First-principles data

Q: What does DFT (LDA) give for the (010) facet of strontium tin selenide Sr5SnSe6 in C2/m (thickness t = 6.5 Å)?
A: The ionization potential is 3.0 eV.